Simulation summary

Ir(acac)3-based thermal ALD of iridium on iridium (111) with Si₂H₆ as the reactant gas, doses: 10 Pa for 2 s then 100 Pa for 10 s, with 5 s purges, acac: acetylacetonate
functional: a mean-field microkinetic model on RPBE//rev-vdW-DF2 (worse than guessing on published processes)
remark: this model missed its lab check; the model has no sink for the precursor's carbon, so any that stays limits growth; no growth of Ir, with solid Ir4Si5 favoured; that may be false, as this functional puts deposition too far uphill
net per-cycle Ir growth at 400 °C: 0.00 atoms/nm²